Simulation summary

Compound & Space group & Case & Method & Result \\
\hline
CaY$_{2}$O$_{4}$ & Fd-3m & - & hybrid DFT (HSE06) & complexity factor of the electrons in HSE06 1; electron mass in HSE06, in the lightest direction 0.51 mₑ; electron mass in HSE06, in the heaviest direction 0.51 mₑ; least vertical distance from the electrons' band to the next, near its edge, in HSE06 0.04 eV; assured complexity factor of the electrons in HSE06 1; assured density-of-states mass of the electrons in HSE06 0.52 mₑ \\
NiV$_{11}$O$_{18}$ & P1 & - & DFT (r2SCAN) & shear modulus 74 GPa; Young's modulus 199 GPa \\
MgZn$_{2}$Te$_{3}$ & Cc & Ir on the Mg site & the study of a defect in HSE06 (with r2SCAN+rVV10's lattice and size correction) & defect's donor level by HSE06, below the conduction-band bottom 2.32 eV; defect's acceptor level by HSE06, above the valence-band top 1.63 eV; defect's deepest level by HSE06, from the nearer band edge 0.95 eV \\
Ba$_{7}$Cu$_{16}$MnO$_{16}$ & I-42m & - & r2SCANh & volume 15.8 Å³/atom \\